[Ni(C2H3O2)2(H2O)3] species in an aqueous medium, octahedral, triplet, ligand bound by 3 carboxyl O; ligand, in any protonation state: acetate; B3LYP-D4/C-PCM with 12 explicit outer waters; average Ni–O(carboxyl) bond length 2.127 angstrom; average nickel–water bond length 2.081 angstrom; nHB donated to outer-shell waters 5; H-bond count with outer waters (solute as acceptor) 8
[Ni(C6H6O7)(H2O)3] species in an aqueous medium, octahedral, triplet, ligand bound by 1 alcohol OH and 2 carboxyl O, protonated at carboxyl O and coordinated alcohol O; ligand, in any protonation state: citrate; B3LYP-D4/C-PCM with 12 explicit outer waters; average Ni–O(carboxyl) bond length 2.064 angstrom; mean bond length from Ni to the ligand's alcohol OH 2.102 Å; average nickel–water bond length 2.075 angstrom; nHB donated to outer-shell waters 6; H-bond count with outer waters (solute as acceptor) 5
[Ni(C6H6NO6)(H2O)2]- (solvent: water), octahedral, triplet, ligand bound by 1 amine N and 3 carboxyl O; ligand, in any protonation state: nitrilotriacetate; B3LYP-D4/C-PCM with 12 explicit outer waters; average Ni–O(carboxyl) bond length 2.069 angstrom; mean Ni–N_amine distance 2.116 angstrom; average nickel–water bond length 2.096 angstrom; nHB donated to outer-shell waters 4; H-bond count with outer waters (solute as acceptor) 9
[Ni(C6H5O7)(OH)(H2O)2]2− in water, octahedral, triplet, ligand bound by 1 alcohol OH and 2 carboxyl O, protonated at coordinated alcohol O; ligand, in any protonation state: citrate; B3LYP-D4/C-PCM with 12 explicit outer waters; average Ni–O(carboxyl) bond length 2.091 angstrom; mean bond length from Ni to the ligand's alcohol OH 2.095 Å; average Ni–O(hydroxide) bond length 2.027 angstrom; average nickel–water bond length 2.125 angstrom; nHB donated to outer-shell waters 4; H-bond count with outer waters (solute as acceptor) 12